Calculated properties

Cs$_2$PtF$_4$Cl$_2$ [I4/mmm, tetragonal], -2% uniaxial strain parallel to [001]; DFT (r2SCAN); static ε$_r$: 5.9